r2SCAN+U predicts that ZrWO4 (R-3m) (temperature: 300) has a relative weight of four-phonon (4ph) interactions in the overall scattering of heat-conducting phonons at 300 K from r2SCAN+U of 4 % and a phonon mean free path at 50% cumulative lattice thermal conductivity at 300 K (BTE, r2SCAN+U) of 37.2 nm.